monoclinic TiSn<sub>3</sub>S<sub>3</sub>Se<sub>5</sub> [Pm, #6], two-dimensional structure, 1 layer thick by r2SCAN+rVV10 (remark: doubtful: it includes the strain energy of another functional's geometry) -> formation enthalpy -0.61 eV/atom